| formula | symmetry | functional | remark | calculated onset energy in excess of the band gap E_g [eV] | direct optical absorption onset E_onset at 10 μm⁻¹ [eV] | direct absorption coefficient at 589 nm [per μm] | maximum theoretical PV efficiency for a 0.5-micrometer-thick absorber (direct absorption only) [%] |
|---|---|---|---|---|---|---|---|
| Li2AgNpO6 | C2/m | r2SCAN shifted to the HSE06 gap | Its Ag is formally divalent, but has no moment here. Opposed spins weren't tried, and may lie lower and have a far wider gap, so this state and its values may be false | 0.30 | 2.81 | 2.0 | 18.6 |